tetragonal CaSnN2 (space group No. 122), C replacing N (CN), site fraction 1/16 by MACE-MPA-0+D3(BJ) (machine-learned potential) => substitution energy E_sub 2.38 eV